DFT results

We ran DFT (r2SCAN) on a (100)-oriented NbSr2O4 surface (space group I4/mmm) (slab thickness = 10.0 Å) and found that its average nearest-neighbor distance ⟨d_NN⟩ is 2.134 angstrom, its slab thickness between the outermost nuclei is 8.071 angstrom and its shortest interatomic distance is 1.974 angstrom.
We ran DFT (r2SCAN) on a (010)-oriented Ru5V7 surface (space group Cmmm) (slab thickness = 6.3 Å) and found that its average nearest-neighbor distance ⟨d_NN⟩ is 2.518 angstrom, its slab thickness between the outermost nuclei is 4.186 angstrom and its shortest interatomic distance is 2.476 angstrom.